Q: What does r2SCAN give for the (110) surface of Mg2Pt (space group I4/mcm) (ending in half a plane of Mg over Mg)?
A: The mean of the two principal surface stresses (tension positive) is 0.5 N/m.

Q: What does r2SCAN give for an orthorhombic ZnAs(010) slab (Zn termination above As)?
A: The mean of the two principal surface stresses (tension positive) is -0.5 N/m.

Task: estimate the r2SCAN result for an InZr3N(010) slab (space group Cmcm) (half a plane of In termination above 2 Zr).
Answer: mean of the two principal surface stresses (tension positive) 3.0 N/m

Q: What does r2SCAN give for the (010) surface of Sc4O (space group Cmce) (ending in Sc over Sc and O)?
A: The mean of the two principal surface stresses (tension positive) is 0.4 N/m.

Q: What does r2SCAN+rVV10 give for the (101) surface of C12H12F4O8Zn (space group P-1) (ending in H (out of HF) over H, half a plane of H2C2O2, F (out of HF) and H2CF)?
A: The mean of the two principal surface stresses (tension positive) is 0.2 N/m.

Q: What does r2SCAN give for an AlGa2Nb(112) slab (space group I-4m2) (AlGa2Nb termination above AlGa2Nb)?
A: The mean of the two principal surface stresses (tension positive) is 2.8 N/m.

Q: What does r2SCAN give for the (103) surface of MgAl2 (space group I41/amd) (ending in MgAl2 over MgAl2, pattern: 1 of 2 that end so)?
A: The mean of the two principal surface stresses (tension positive) is 1.2 N/m.

Task: estimate the r2SCAN result for an Al9IrBa(11-20) slab (space group P63/mmc) (Al termination above 2 Al).
Answer: mean of the two principal surface stresses (tension positive) 0.1 N/m

Task: estimate the r2SCAN result for a RuAgO4(101) slab (space group I41/a) (O termination above O, Ru, O, O and Ag).
Answer: mean of the two principal surface stresses (tension positive) -0.2 N/m

Q: What does r2SCAN give for an Al2Au3Sr(001) slab (space group Pnma) (Au termination above Au and 2 Al)?
A: The mean of the two principal surface stresses (tension positive) is 0.6 N/m.

Task: estimate the r2SCAN result for a (100)-oriented surface of kyawthuite (BiSbO4) (half a plane of Bi termination above O).
Answer: mean of the two principal surface stresses (tension positive) -0.7 N/m

Task: estimate the r2SCAN result for the (100) surface of CaMgGe (space group Pnma) (ending in Ca over Mg).
Answer: mean of the two principal surface stresses (tension positive) 0.7 N/m

Q: What does r2SCAN+rVV10 give for an AsTe(110) slab (space group Fm-3m) (AsTe termination above AsTe)?
A: The mean of the two principal surface stresses (tension positive) is 0.4 N/m.

Q: What does r2SCAN+rVV10 give for a TlI(111) slab (space group Cmcm) (Tl termination above I)?
A: The mean of the two principal surface stresses (tension positive) is 0.1 N/m.

Q: What does r2SCAN give for an Au3PdMg4(10-11) slab (space group R-3m) (half a plane of Au termination above Mg, Au, Mg and Pd)?
A: The mean of the two principal surface stresses (tension positive) is 0.9 N/m.

Q: What does r2SCAN give for the (110) surface of YRh2 (space group Fd-3m) (ending in half a plane of Rh over YRh)?
A: The mean of the two principal surface stresses (tension positive) is 1.5 N/m.

Q: What does r2SCAN give for the (100) surface of Hf3Sn2S8 (space group C2/m) (ending in Sn over 4 S)?
A: The mean of the two principal surface stresses (tension positive) is -0.1 N/m.

Q: What does r2SCAN give for a ZrSrN2(10-11) slab (space group R-3m) (half a plane of Sr termination above N)?
A: The mean of the two principal surface stresses (tension positive) is 1.3 N/m.

Q: What does r2SCAN give for a Ni3Hf2Si4(101) slab (space group Cmce) (Hf termination above Si)?
A: The mean of the two principal surface stresses (tension positive) is 3.0 N/m.

Q: What does r2SCAN give for a (100)-oriented surface of grossite (Al4CaO7) (O termination above Al)?
A: The mean of the two principal surface stresses (tension positive) is -2.7 N/m.

Q: What does r2SCAN give for a K2Cs(0001) slab (space group P63/mmc) (half a plane of K termination above Cs)?
A: The mean of the two principal surface stresses (tension positive) is 0.0 N/m.

Q: What does r2SCAN give for an Al4PtIr3La2(112) slab (space group P-4m2) (IrAl termination above La2IrPtAl2)?
A: The mean of the two principal surface stresses (tension positive) is 1.5 N/m.

Q: What does r2SCAN give for the (110) surface of LaRh (space group Cmcm) (ending in La over Rh)?
A: The mean of the two principal surface stresses (tension positive) is 1.8 N/m.

Q: What does r2SCAN give for the (110) surface of rock-salt SnAs (space group Fm-3m) (ending in SnAs over SnAs)?
A: The mean of the two principal surface stresses (tension positive) is 0.8 N/m.